Simulation summary

Crystal; Space group; Functional; Remark; Formation energy per atom [eV per atom]
Pb2HgTe3; Imm2; PET-OMat-S (machine-learned potential); -; -0.3
MgZn₂Te₃; Imm2; SevenNet-l3i5 (machine-learned potential); -; -0.6
Pb₃SnTi₂O₉; P4/mmm; r2SCAN; -; -2.3
GaInAsSb; Pmm2; PET-OMat-S (machine-learned potential); -; -0.2
Mg2B2O5; P-1; SevenNet-l3i5+D3(BJ) (machine-learned potential); -; -2.7
Cd6S4SeTe; P3m1; PBEsol+D3(BJ); doubtful: it includes the strain energy of another functional's geometry; -0.5
Cd2Hg2S3Te; P3m1; MACE-MPA-0 (machine-learned potential); -; -0.3
GaAlBi₂; P3m1; PBEsol; -; 0.1
Ir₂Pt₂GeSi₃; Pm; r2SCAN; -; -0.7
MnFe2; C2/m; PBE; doubtful: it includes the strain energy of another functional's geometry; 0.0
SrCaHf₂O₆; P4/mmm; revTPSS; doubtful: it includes the strain energy of another functional's geometry; -3.3
MnCr2CoB2; Cm; PBE; doubtful: it includes the strain energy of another functional's geometry; -0.3
MoFe; P4/mmm; MACE-MPA-0 (machine-learned potential); -; 0.2
Zn₂HfGeO₆; R3; PBE; -; -2.0
In₃Al₂PSb₄; R3m; MACE-MPA-0 (machine-learned potential); -; -0.1
VNbO4; Cm; PBEsol; -; -2.5